Computed values

[r²SCAN+U] Fe3O4 (ferrosoferric oxide) [#8]: E_form = -1.6 eV per atom; vs measured: Fe3O4 (magnetite, Fd-3m): formation enthalpy = -1118.4 kJ/mol (298.15 K)
[G0W0 from r²SCAN] Na4P2Se6 [#64]: theoretical E_g,dir − E_g (G0W0, no excitonic effects) = 0.09 eV
[r2SCAN] Pt4Yb3 [#148]: E_form = -1.1 eV per atom
[r2SCAN] Ca2O2S2Ti [#139]: E_form = -2.8 eV per atom